r2SCAN+U run on MgMnO2(10-14) (space group R-3m) finished: ionization potential (IP) = 3.94 eV
DFT-r2SCAN run on Ag2AuRhS4 (space group Pbam), (100) surface finished: ionization potential (IP) = 5.54 eV
r2SCAN+rVV10 run on In2ZrSe3 (space group P21/m), (10-1) surface finished: ionization potential (IP) = 4.75 eV
DFT-r2SCAN run on BaIr2O6Sn(0001) (space group P6_3/m) finished: ionization potential (IP) = 1.18 eV
DFT-r2SCAN run on GdBiFe2O6 (space group Pm), (010) surface finished: ionization potential (IP) = 4.80 eV
r2SCAN+rVV10 run on AlGeSe(0001) (space group R-3m) finished: ionization potential (IP) = 4.55 eV
r2SCAN+rVV10 run on BO6Sb3(0 0 1) (space group P2_1) finished: ionization potential (IP) = 5.73 eV
r2SCAN+rVV10 run on CdCl6Mg2(0 0 1) (space group C2/m) finished: ionization potential (IP) = 8.27 eV
DFT-r2SCAN run on TiSiO4 (titanium orthosilicate) (space group Cmcm), (1 1 2) slab finished: ionization potential (IP) = 7.36 eV
DFT-r2SCAN run on antiperovskite Mg3NP(1 1 0) finished: ionization potential (IP) = 3.18 eV
r2SCAN+rVV10 run on AlInSb2(1 1 0) (space group I-42d) finished: ionization potential (IP) = 4.94 eV
DFT-r2SCAN run on rutile hafnium oxide(1 1 0) (space group P4_2/mnm) finished: ionization potential (IP) = 7.48 eV